Task: estimate the PET-OMAD-S (machine-learned potential) result for orthorhombic K2 Nb1 O6 Ta1 [Pmm2] (strained +1.2% in shear between [001] and [100]) (remark: doubtful: the cells may differ in a second way, such as a distortion that only some of them made, so their differences needn't come from the stated change).
Answer: energy relative to the unstrained cell 0.129 meV/atom and shear stress 0.960 GPa